compound & space group & system & theory & remark & result \\
\hline
β-trisilicon tetranitride & - & Si–Ti defect pair (SiN–TiSi), charge +1, on the N site with 3 Si at 1.73 Å & DFT-r2SCAN & such values missed their lab check & initial-state N 1s BE shift vs. pristine bulk (one atom, 2.0 Å from defect center) 0.10 eV; initial-state N 1s BE shift vs. pristine bulk (one atom, 2.1 Å from defect center) 0.29 eV; initial-state N 1s BE shift vs. pristine bulk (one atom, 2.3 Å from defect center) 0.12 eV; initial-state N 1s BE shift vs. pristine bulk (one atom, 2.7 Å from defect center) 2.45 eV; initial-state N 1s BE shift vs. pristine bulk (one atom, 3.2 Å from defect center) 0.67 eV; initial-state ΔE$_B$(N 1s), defective minus perfect crystal, for a single atom 3.4 Å from the defect centre (lower signed value of 2 site types there) 0.80 eV \\
orthorhombic disilicon dinitride oxide & Cmc2$_1$ & P–P defect pair (PSi–PSi), charge 0 & DFT-r2SCAN & such values missed their lab check & initial-state N 1s BE shift vs. pristine bulk (one atom, 2.8 Å from defect center) 0.72 eV; Si 2p core-electron binding energy shift ΔCEBE referenced to defect-free bulk (initial-state model, mean of 2 atoms at a distance of 3.1 Å from the defect centre) -0.02 eV; initial-state O 1s BE shift vs. pristine bulk (one atom, 3.3 Å from defect center) 0.61 eV; initial-state Si 2p BE shift vs. pristine bulk (one atom, 3.5 Å from defect center) 0.04 eV; initial-state Si 2p BE shift vs. pristine bulk (one atom, 3.6 Å from defect center) -0.04 eV; initial-state N 1s BE shift vs. pristine bulk (one atom, 3.7 Å from defect center) 0.07 eV \\
hexagonal boron nitride & - & Mg–vacancy defect pair (MgB–VN), at the measured lattice, charge -2 & DFT-r2SCAN & such values missed their lab check & N 1s core-electron binding energy shift ΔCEBE referenced to defect-free bulk (initial-state model, mean of 2 atoms at a distance of 2.2 Å from the defect centre) -3.91 eV; N 1s core-electron binding energy shift ΔCEBE referenced to defect-free bulk (initial-state model, mean of 2 atoms at a distance of 2.5 Å from the defect centre) -1.67 eV; initial-state N 1s BE shift vs. pristine bulk (one atom, 2.9 Å from defect center) -0.65 eV; N 1s core-electron binding energy shift ΔCEBE referenced to defect-free bulk (initial-state model, mean of 2 atoms at a distance of 3.0 Å from the defect centre) -2.04 eV \\
wurtzite gallium mononitride & P6$_3$mc & B–Sc defect pair (BGa–ScGa), charge 0 & DFT-r2SCAN & such values missed their lab check & initial-state N 1s BE shift vs. pristine bulk (one atom, 1.1 Å from defect center) -0.36 eV; initial-state N 1s BE shift vs. pristine bulk (one atom, 1.9 Å from defect center) 0.30 eV; N 1s core-electron binding energy shift ΔCEBE referenced to defect-free bulk (initial-state model, mean of 2 atoms at a distance of 2.7 Å from the defect centre) -0.45 eV; N 1s core-electron binding energy shift ΔCEBE referenced to defect-free bulk (initial-state model, mean of 2 atoms at a distance of 2.8 Å from the defect centre) 0.21 eV; initial-state N 1s BE shift vs. pristine bulk (one atom, 3.5 Å from defect center) -0.34 eV; initial-state N 1s BE shift vs. pristine bulk (one atom, 4.6 Å from defect center) -0.13 eV \\